Calculated properties

r2SCAN+DMFT at 600 K with no U on the anions gives Ti5ON4 [Immm] an optical spectral weight ratio SW_DMFT/SW_band (0.5 eV cutoff) of 87 %, a visible light transmittance of a 10 nm film (DMFT) of 60.2 %, a solar absorptance αs of the smooth metallic surface (DMFT) of 24 %, an optical absorption coefficient α at λ = 633 nm (DMFT) of 63.7 per μm, a DMFT reflectance at 633 nm of 79 % and a band gap in the paramagnetic state (DMFT optics) of 0.0 eV. r2SCAN predicts that CaBe2As2 [P-3m1] has a formation energy from the elements of -0.76 eV/atom. r2SCAN gives a CaAsP2(1-10) slab [P-1] a surface energy of 0.59 J/m2. PBEsol predicts that Sr7In3N2 [Cmmm] (wavelength: 555, thickness: 200) has a lowest plasma energy Ep over electric-field directions of 1.85 eV, a ratio of the second-largest to the largest principal plasma energy of 0.75, a R(555 nm) of 44 %, a −ε′/ε″ (555 nm) of 0.00, a L* colour parameter of 72.5 and an a* (CIE 1976 L*a*b*) of 1.